compound, space group, system, theory, remark, result
Cu2SiO3, "Cmc21, no. 36", -, PET-MAD-S 1.6+D3(BJ) (machine-learned potential), without LO-TO splitting, highest zone-center phonon frequency 1178 cm⁻¹
CdSnTe2, "R-3m, no. 166", fixed MgSnTe2 cell, HSE06, -, density of states within about 0.2 eV of the Fermi level 0.122 states/eV per atom
Au2In3Ag, "P-4m2, no. 115", -, r²SCAN, -, "density of states within about 0.2 eV of the Fermi level 0.354 states/eV per atom; Drude plasma energy (mean over directions) 7.160 eV; Drude plasma energy (in the basal plane) 7.348 eV; Drude plasma energy (along c) 6.767 eV; resistivity times mean free path, ρλ (mean over directions) 11.32 10⁻¹⁶ Ω m²; resistivity times mean free path, ρλ (in the basal plane) 10.85 10⁻¹⁶ Ω m²"
WMnMoAl, "F-43m, no. 216", -, HSE06, without LO-TO splitting, highest zone-center phonon frequency 312 cm⁻¹
Sr2SnO2SeS, "Cm, no. 8", -, PBEsol, without LO-TO splitting, highest zone-center phonon frequency 574 cm⁻¹
BaPdO3, "P63/mmc, no. 194", -, PBEsol+U, -, calculated band gap 1.4 eV
YAgNiGe2, "I-4m2, no. 119", -, LDA, -, density of states within about 0.2 eV of the Fermi level 0.414 states/eV per atom
ScGa2Al2N5, "R3m, no. 160", under biaxial strain of +1% in the (0001) plane, PET-OMat-S (machine-learned potential), -, volume 12 Å³ per atom
Rh2ZnMg, "P4/mmm, no. 123", -, PBEsol, -, resistivity at 300 K 7 μΩ cm
Pt2P3N, "P21, no. 4", uniaxial strain ε = -1.5% along [010], r²SCAN, -, "energy relative to the unstrained cell 3.637 meV/atom; uniaxial stress, positive in tension -5.609 GPa"
SrNiGa3, I4mm, -, PBEsol, -, formation energy -0.5 eV per atom
CuP, "Cmcm, no. 63", fixed RuP cell, mBEEF, -, density of states within about 0.2 eV of the Fermi level 0.394 states/eV per atom
CsKLi2Te2, P4mm, -, WC, -, volume 32 Å³ per atom
Hf3SnSe8, "P2, no. 3", -, PBEsol, -, formation energy -0.9 eV per atom
TiCu2Sn, P4/mmm, -, r²SCAN+rVV10, -, formation energy -0.1 eV per atom
LaYNb4Ru6, "I4/mmm, no. 139", -, WC, -, density of states within about 0.4 eV of the Fermi level 0.733 states/eV per atom
MnPb, P213, -, r²SCAN, -, density 9.727 g/cm³; mean distance to the nearest neighbour 2.960 Å; lattice constant a 5.636 Å; mean distance from the Pb site to its 13 nearest neighbours 3.237 Å
LiTlCl2, Cmcm, on the lattice of LiTlBr2, PBEsol, -, calculated smallest direct gap 3.739 eV
zirconium orthogermanate, "Cmmm, no. 65", -, TASK, -, mean electron effective mass 0.44 electron masses
MgCdHg2S4, "Cm, no. 8", -, LDA, -, hole mass (harmonic mean over directions) 0.129 m_e
RuPt, "P4/mmm, no. 123", "+3.6% shear, axes [100] and [001]", HSE06, -, lowest optical phonon at the zone centre (negative if imaginary) 152.6 cm⁻¹
CdHgTe2, "R3m, no. 160", -, PET-MAD-S 1.6 (machine-learned potential), -, mean lattice thermal conductivity at 300 K 1.501 W/(m K); lattice thermal conductivity across the c axis at 300 K 1.515 W/(m K); lattice thermal conductivity along the c axis at 300 K 1.473 W/(m K); mean lattice thermal conductivity at 300 K with a single isotope of each element 1.508 W/(m K)
CdBeSSe, "Pmn21, no. 31", -, PBEsol, -, transverse speed of sound in a polycrystal 2.494 km/s; elastic Debye temperature 304.1 K
PbInFeF6, P3m1, -, HSE06, -, largest spin moment on one atom 4.224 μB
InGa3P3As, Amm2, -0.5% uniaxial strain along [001], r²SCAN, -, volume 22 Å³ per atom
LaSc2InN4, "P4/mmm, no. 123", -, PET-MAD-S 1.6 (machine-learned potential), -, shear modulus (Hill average) 98.84 GPa; Young's modulus (Hill average) 247.0 GPa; elastic constant C11 272.4 GPa; elastic constant C12 110.5 GPa; elastic constant C13 105.5 GPa; elastic constant C33 290.8 GPa
Ba2AgSi, "R3m, no. 160", -, MS-B86bl, -, volume 42 Å³ per atom
YScIn2N4, Pmm2, -2% uniaxial strain along [001], GW (G0W0 from HSE06), -, calculated band gap 2.6 eV
strontium yttrate, "Fd-3m, no. 227", fixed SrIn2O4 cell, r²SCAN, -, mean distance to the nearest neighbour 2.241 Å; mean distance from the Y site to its 6 nearest neighbours 2.230 Å
SrMgCu2Zn2, "P-3m1, no. 164", -, PET-OMat-S (machine-learned potential), -, lowest optical phonon at the zone centre (negative if imaginary) 80.35 cm⁻¹
TiMo5, "P4/mmm, no. 123", -, BLYP, -, volume 16 Å³ per atom
A15 Mo3Ir, -, uniaxial strain ε = -1% along [111], r²SCAN, without LO-TO splitting, highest zone-center phonon frequency 272 cm⁻¹